First-principles data

Crystal & Symmetry & Case & Theory & Remark & Result \\
\hline
MgAu2Al & P63/mmc & - & DFT (PBE) & - & formation enthalpy -0.5 eV atom⁻¹ \\
TaWMoS₆ & No. 8 & ultrathin sheet, 1 ML & PBE+D3(BJ) & - & electronic DOS in a window of about ±0.2 eV centered on the Fermi energy 0.361 states/eV per atom \\
RuWO5 & Amm2 & F substituting for O (next to 2 Ru and 1 W), 5% F & DFT (PBEsol) & - & electronic DOS in a window of about ±0.4 eV centered on the Fermi energy 0.225 states/eV per atom \\
W₂MoSi₆ & No. 12 & Al_Si (next to 3 Mo, 5 Si and 2 W), on 1 of 18 sublattice sites & DFT (PBE) & - & cell length a 8.546 Å; cell length b 3.224 Å; unit cell dimension c 9.679 Å; average distance from the dopant site to its 10 nearest neighbors 2.652 Å; change in average atomic volume 0.561 % \\
WTiO4 & I-4m2 & (100) surface, 3.9 Å film & DFT (PBE) & - & surface energy per unit area 0.7 J/m2 \\
Y₂ScInN₄ & No. 166 & - & DFT (PBE) & - & elastic stiffness constant C13 83.96 GPa; elastic stiffness constant C33 324.6 GPa; elastic stiffness constant C44 85.29 GPa; polycrystalline Poisson's ratio ν (Hill average) 0.251; longitudinal wave velocity of the polycrystalline aggregate 7.048 km s⁻¹; polycrystalline shear wave velocity 4.065 km s⁻¹ \\
AlBN₂(010) surface & No. 8 & film thickness 5.4 Å & optB88-vdW & - & valence band maximum below the vacuum level 5.4 eV \\
CGeSi₆ & No. 156 & Sb_Ge, on 1 of 4 sublattice sites & LAK & - & electronic DOS in a window of about ±0.4 eV centered on the Fermi energy 0.089 states/eV per atom \\
Ni4Mn3Al & Im-3m & - & SevenNet-l3i5 (machine-learned potential) & - & atomic volume 12 Å3/atom \\
ScGa₃O₆ & No. 146 & - & DFT (PBE) & doubtful & hole effective mass m_h* harmonically averaged over directions 1.950 m₀ \\
rhombohedral LaAlO3 & R-3c & (11-20) surface, 10.7 Å film & DFT (PBEsol) & - & average nearest-neighbor distance ⟨d_NN⟩ 1.968 Å; distance between the top and bottom atomic planes of the slab 10.02 Å; minimum nearest-neighbour distance 1.813 Å \\
Cs₂Au₂I₅Br & No. 42 & - & PBE+D3(BJ) & doubtful: it includes the strain energy of another functional's geometry & formation enthalpy -1.0 eV atom⁻¹ \\
IrRhZnGe(110) surface & No. 216 & film thickness 8.6 Å & DFT (PBE) & - & surface energy per unit area 1.1 J/m2 \\
Ni₂Zn₂SbAs & No. 99 & Ga_As, on 1 of 4 sublattice sites & PET-OMAD-S (machine-learned potential) & - & energy of substitution -0.2 eV \\
Cd₂SnO₄ (dicadmium stannate) & - & (010) surface slab, thickness ≈ 10 Å, Ge substituted for the outermost Cd & DFT (PBEsol) & - & theoretical minimum vertical band gap 2.121 eV \\
VTaC₂ & No. 166 & neutral v_V, supercell of 28 atoms & DFT (PBE) & - & electronic DOS in a window of about ±0.4 eV centered on the Fermi energy 0.386 states/eV per atom \\